Calculated properties

Task: estimate the transition-state theory on r2SCAN+rVV10 result for tricarbonyl(trimethylenemethane)ruthenium adsorbed on a full inhibitor layer of trimethoxy(propyl)silane (bound by Si(nPr)(OMe)3 + H* → SiC5H13O2* + CH4O; 2.0 per nm²), less one molecule per cell, on amorphous TiO2 with 4.1 OH per nm² (1.46 nm² cell, gas at 10 Pa) (remark: not checked against measurements; one patch of a glass that a learned potential made; with estimated vibrations).
Answer: log10(equilibrium coverage) of the molecularly adsorbed species at 250 °C, as a fraction of sites and with reactions neglected -6.6

Task: estimate the r2SCAN+rVV10 result for the reaction Si-Si + H2O → Si-OH + H-Si of one molecule with one Si-Si bond in amorphous SiOₓ with x = 1.5 (modelled as Si44O66) (mean over 2 typical bonds) (remark: this method missed its lab check on reaction energies; the glass is a bond-switching model; many such bonds gave no path).
Answer: product-state energy with the free molecule plus empty glass as the zero of energy (negative = more stable) -0.49 eV

Task: estimate the r2SCAN on r2SCAN+rVV10 geometries result for a C atom (in C9H24N3Zr; bonded to 2 H, N and C; C-N 1.47 Å, C-C 1.53 Å) of reacted Zr(NEtMe)4 (split into C9H24N3Zr (on O and Si) and C3H8N (on Si)) on dried amorphous SiO2, with strained, exposed Si and 1.4 free OH per nm² (coverage 0.69 per nm²) (remark: one small patch, and a learned potential made the glass; the surface is metastable, as it has a lower form; other products may be lower).
Answer: ground-state q_Bader(C) 0.36 e, C Bader charge (core-hole state, incl. hole charge) -0.74 e and Bader electrons gained by the adsorbate upon core-hole creation (overestimates the charge transfer) 0.12

Task: estimate the DFT (r2SCAN) result for oxygen vacancy in low-density amorphous InGaZnO₄ (5.53 g/cm³) (sample #1 (168 atoms), Fermi level at the CBM, relative to ½O₂) (remark: a learned potential made the glass; not checked against measurements).
Answer: formation energy of the most favorable site in the +2 charge state 2.25 eV and formation energy of the most favorable site in the 0 charge state 2.84 eV

Q: What does rev-vdW-DF2 give for W_6 on Si(111):CH₃, one CH₃ per outermost Si atom (lowest-lying isomer found, unreacted with the support) (remark: the same calculation in r2SCAN+rVV10 missed its lab check; rests on an intact structure that is metastable against reacting with the surface)?
A: The cluster binding energy per atom vs. separated adatoms on the surface (positive = bound) is 4.85 eV, the reaction energy for cluster(N) → cluster(N−1) + isolated adatom, all adsorbed is 6.29 eV, the energy to split into supported clusters of 4 and 2 atoms is 7.78 eV and the energy to split into supported clusters of 3 and 3 atoms is 8.08 eV.

Task: estimate the rev-vdW-DF2 result for the reaction Ru(EtCp)2(g) + 2 CH3OH(g) + 15 O2(g) → Ru(s) + 16 CO2(g) + 13 H2(g) (remark: this method missed its lab check, putting depositions too far uphill).
Answer: E_elec(products) − E_elec(reactants) -57.50 eV, Gibbs free energy change at 200 °C for gaseous reactants and products each at 1 bar -65.29 eV, Gibbs free energy change at 300 °C for gaseous reactants and products each at 1 bar -66.50 eV and Gibbs free energy change at 400 °C for gaseous reactants and products each at 1 bar -67.75 eV

Q: What does DD-r2SCAN give for an oxygen–silicon divacancy in zircon-type hafnium orthosilicate (charge-state-specific ground-state geometry) (remark: not checked against measurements)?
A: The relaxation volume ΔV_rel of the -3 charge state, Fermi energy at the valence band edge is 7.8 Å3 and the relaxation volume in charge state -3 with the Fermi level at the conduction band minimum is -3.8 Å3.

Task: estimate the r2SCAN+rVV10 result for the etch step (*N)SiF3 + H(g) → *N• + SiHF3(g) (H• breaking the last Si-N back bond, from the Si side; once the site has reacted with 2 HF) on Si₃N₄ (amorphous, surface F: 4.3 nm⁻², surface NH: 4.3 nm⁻²) (at a site with one Si that starts bonded to F at 1.57, F at 1.58, F at 1.58 and N at 1.67 Å, whose 1.67 Å bond breaks, 1.16 nm² cell) (remark: one patch of a glass that a learned potential made; one site of one small amorphous model; the surface is metastable, as it has a lower form).
Answer: calculated thin-slab energy gap before the reaction step, taking surface states into account 4.21 eV

Task: estimate the DFT (PBEsol) result for substitutional Ir in copper (Cu) (remark: this method missed its lab check).
Answer: ΔE_f at a hydrostatic volume change ΔV/V_0 = -1.5% 61 meV, ΔE_f at a hydrostatic volume change ΔV/V_0 = +1.5% -55 meV, formation energy relative to the unstrained crystal at -2% biaxial strain in the (111) plane 115 meV, formation energy relative to the unstrained crystal at +2% biaxial strain in the (111) plane -81 meV, ΔE^f (σ ∥ [100], ε = -1%) 6 meV and ΔE^f (σ ∥ [100], ε = +1%) -7 meV

Q: What does rev-vdW-DF2 give for solid Cu(C7H10)(tfac) (C7H10 has SMILES C=C(C)C#CCC) (crystalline molecular solid, P1̄ symmetry, primitive-cell Z = 2) (remark: this method missed its lab check on differences between like compounds; this functional's sublimation energies depend on the pseudopotentials)?
A: The vibrationless sublimation energy Δ_subE at 0 K is 117.9 kJ mol⁻¹, the sublimation enthalpy ΔH_sub at 298 K is 113.3 kJ mol⁻¹, the static sublimation energy without molecular relaxation is 120.2 kJ mol⁻¹ and the single-molecule energy change on optimisation in vacuo from the solid-state geometry is -2.3 kJ mol⁻¹.

Task: estimate the RPBE//rev-vdW-DF2 result for H₂ on the (111) surface of iridium precovered with 16.5 silicon atoms per nm² (supercell area of 1.03 nm²) (remark: the same calculation in rev-vdW-DF2 missed its lab check on clean surfaces; the surface itself rearranges; the layer has a lower arrangement that the search missed; the layer is metastable).
Answer: energy of adsorption (negative = exothermic) -0.06 eV and change in E_ads with respect to the pristine surface (positive = less strongly bound) -0.08 eV

Q: What does DFT (PBEsol) give for hexagonal rhenium diboride in P6₃/mmc (remark: not checked against measurements)?
A: The S_F, summed over both spins is 28.3 Å⁻², the Fermi velocity averaged over the Fermi surface is 8.30 ×10⁵ m/s and the N(E_F) is 0.211 states/(eV atom).

Q: What does r2SCAN+rVV10//rev-vdW-DF2 give for the CH₃CH(CH₃)NCH₂ adsorbate on a Ni/Si-terminated NiSi(010) slab (bulk axes b < a < c) (remark: the same calculation in rev-vdW-DF2 missed its lab check on binding energies)?
A: The harmonic Gibbs free energy of adsorption at 10 Pa and 200 °C is -1.49 eV, the harmonic Gibbs free energy of adsorption at 10 Pa and 300 °C is -1.21 eV and the harmonic Gibbs free energy of adsorption at 10 Pa and 400 °C is -0.92 eV.

Q: What does DFT (r2SCAN) give for the Σ9 (114)[1-10] symmetric tilt grain boundary in bcc Mo (pulled along its normal at 0 K with the lateral lattice held, 36-site bicrystal 4.5 Å across at its narrowest with boundaries 14 Å apart, 450 eV cutoff, strain counted from the clean bicrystal's length)?
A: The distance between the Mo-Mo neighbours that the load stretches most (at the highest stress) is 3.89 Å, the radius of the largest void, to the nearest nucleus (at the highest stress) is 2.4 Å and the largest lateral slip between neighbouring atoms (at the highest stress) is 0.2 Å.

Q: What does DD-PBE0 on HSE06 geometries give for N on O's site next to N on O's site in monoclinic HfO2 in P21/c (charge +3, spin 1/2, on the O site with 3 Hf at a mean 2.08 Å and the O site with 3 Hf at a mean 2.08 Å, about C1 symmetry, nucleus: Hf with 5 O at 2.00 to 2.11 Å and 2 N at 2.28 to 2.33 Å, 2.28 Å from the atom with the most spin)?
A: The Voronoi atomic spin population ρ is 0.066 electrons.

Q: What does r2SCAN+rVV10//rev-vdW-DF2 give for NH2 adsorbed on Rh(111) precovered with 3.0 CH2CHCH2 per nm² (1.01 nm² cell) (remark: the same calculation in rev-vdW-DF2 missed its lab check on clean surfaces; the slab's lower magnetic state isn't used)?
A: The ΔE_form (ref. NH₃(g) and H₂(g)) is -0.38 eV and the change in E_ads with respect to the pristine surface (positive = less strongly bound) is 0.20 eV.

Task: estimate the HSE06-D3(BJ)//r2SCAN+rVV10 result for the reaction O-H* + MoO2Cl2 → O-MoO2Cl* + HCl at a full inhibitor layer of iodoethane (bound by EtI + H* → C2H5* + HI; 4.5 per nm²) on non-crystalline Al₂O₃ with 7.2 surface OH groups per square nanometer (surface cell area 1.11 nm²) (remark: not checked against measurements; one patch of a glass that a learned potential made; the slab has a lower form).
Answer: ΔE_rxn (separated reactants → adsorbed products) -0.54 eV

Q: What does DFT (PBEsol) give for Hf-substituted perovskite BaTiO₃ (4 Hf on Ti sites per 8 formula units) (Cc structure, single quasi-random supercell, no applied stress, pseudo-cubic axes a, b, c from shortest to longest) (remark: not checked against measurements)?
A: The unit cell parameter a is 4.079 Å, the b-axis lattice constant is 4.082 Å, the cell parameter along the c axis is 4.082 Å, the cell volume per formula unit is 67.94 Å3, the mean interoctahedral B–X–B bond angle is 175.6 degrees and the max(abs(α − 90°), abs(β − 90°), abs(γ − 90°)) is 0.1 degrees.

Q: What does r2SCAN-D4//ωB97X-D3(BJ) give for gaseous Zr(MeCp)Me (name: methyl(methylcyclopentadienyl)zirconium) (remark: not checked against measurements; a ground state's spin is unsure)?
A: The EA_adiab is 0.54 eV and the anion VDE is 0.62 eV.

Q: What does rev-vdW-DF2 give for PF(ads) on CoAl(110) with Al/Co termination?
A: The nearest surface Co distance from adsorbate P is 2.06 Å, the nearest surface Al distance from adsorbate P is 2.58 Å and the intra-adsorbate F–P bond length is 1.61 Å.

Q: What does DFT (PBEsol) give for vacancy-compensated Mg-doped Pca2₁ Hf₀.₅Zr₀.₅O₂, Mg on 3.12% of cation sites and vacancies on 1.56% of O sites (ε = +3% (biaxial), (111) film, Zr₁₆Hf₁₅MgO₆₃ SQS supercell, uniform P reversal, spacer and polar layers trading places) (remark: not checked against measurements; another path to the same state is lower)?
A: The ferroelectric switching barrier is 52.1 meV per formula unit.

Task: estimate the harmonic transition-state theory on rev-vdW-DF2 result for the decomposition of surface-bound CH₂N to surface-bound CH₂ and nitrogen adatom on Co(0001) (remark: this method missed its lab check on barriers).
Answer: log10 k_fwd (s⁻¹) at 200 °C -0.4, log10 k_fwd (s⁻¹) at 300 °C 2.0, log10 k_fwd (s⁻¹) at 400 °C 3.6 and log10 of the reverse rate coefficient in s⁻¹ per surface site at 300 °C, for unit coverages of the reacting species 2.2

Task: estimate the DD-PBE0 result for a substitutional nitrogen impurity (N_O) in an amorphous oxide of In and Zn in the atomic ratio 1:1 (nearest neighbors of the original O atom: Zn (1.95 Å), In (2.07 Å), Zn (2.08 Å), In (2.14 Å)) (remark: a learned potential made the glass; not checked against measurements, and a related check on crystals missed; one site in one model).
Answer: ΔE for filling V_O with ½N₂ (q = 0 → -1, E_F = E_CBM, negative if favorable) 0.46 eV and ΔE for filling V_O with ½N₂ (q = +2 → -1, E_F = E_CBM, negative if favorable) -0.26 eV

Q: What does transition-state theory on r2SCAN+rVV10 (no better than guessing on published processes) give for the initial uptake of GeCl4 with no inhibitor on bare Si(100), with buckled dimers (p(2×2)) versus amorphous Si3N4 with 4.3 NH2 and 4.3 NH per nm² (gas-phase precursor at a pressure of 10 Pa) (remark: this method missed its lab check on sticking probabilities; first steps on ideal surfaces, not a film's selectivity; one patch of a glass that a learned potential made; the slab has a lower form; this approach missed its lab check on selectivity; uptake on bare Si may be too low)?
A: The common logarithm of the uptake rate on bare Si normalized to that on Si₃N₄ at 400 °C is 1.3, the common logarithm of the uptake rate on bare Si normalized to that on Si₃N₄ at 500 °C is 1.3 and the common logarithm of the uptake rate on bare Si normalized to that on Si₃N₄ at 600 °C is 1.4.